Calculated properties

We ran vdW-DF2 on KNaSbH (P3m1) and found that its elastic constant C13 is 2.65 GPa, its elastic constant C33 is 25.02 GPa, its elastic constant C44 is 1.48 GPa, its Poisson's ratio (Hill average) is 0.335, its longitudinal speed of sound in a polycrystal is 2.841 km/s and its transverse speed of sound in a polycrystal is 1.417 km/s. When LaNiCu2 (R3m) is calculated with PET-OMat-S (machine-learned potential), the shear modulus (Hill average) is 25.85 GPa, the Young's modulus (Hill average) is 69.91 GPa, the elastic constant C11 is 137.6 GPa, the elastic constant C12 is 65.24 GPa, the elastic constant C13 is 51.09 GPa and the elastic constant C33 is 108.8 GPa.